Calculated properties

According to r2SCAN on HSE06 geometries, the carbon-carbon pair (C_N–C_N) in h-boron nitride (space group P6₃/mmc) (at the measured lattice, charge +1, spin 1/2, about C2v symmetry, nucleus: N with 3 B at 1.42 to 1.46 Å, 2.56 Å from the atom with the most spin) has a quadrupole coupling eQVzz/h of ¹⁴N of 1.15 MHz and a net spin on the atom (in its Voronoi cell) of 0.121 electrons. According to r2SCAN on HSE06 geometries, the yttrium-zinc pair (Y_Al–Zn_Al) in AlN (aluminum nitride) (charge +1, spin 1, about C1 symmetry, nucleus: N with 2 Al at 1.87 to 1.93 Å, 1 Zn at 1.96 Å and 1 Y at 2.18 Å, with the most spin) has a quadrupole coupling eQVzz/h of ¹⁴N of 3.42 MHz and a net spin on the atom (in its Voronoi cell) of 0.556 electrons. At the r2SCAN on HSE06 geometries level, the boron-magnesium pair (B_Si–Mg_Si) in beta-silicon nitride (charge 0, spin 1/2, about C1 symmetry, nucleus: N with 1 N at 1.44 Å, 1 Si at 1.85 Å and 1 Mg at 2.06 Å, with the most spin) shows a quadrupole coupling eQVzz/h of ¹⁴N of -6.05 MHz and a net spin on the atom (in its Voronoi cell) of 0.707 electrons.